Simulation summary

With r²SCAN, we obtain for an isolated sheet of ZrS2 a calculated bandgap energy of 1.42 eV.
With LDA, we obtain for Mo2SSe2Te (Pm) (remark: doubtful: it includes the strain energy of another functional's geometry) a formation energy from the elements of -0.69 eV per atom.
Calculations on NaLiAl2S4 (No. 156) (3 + 3 superlattice) with SevenNet-l3i5 (machine-learned potential) yield a formation energy from the elements of -1.07 eV per atom.
Calculations on an isolated sheet of Si3H (two layers, turned 180°, H over H) with PBE0@PBE yield a calculated bandgap energy of 2.17 eV.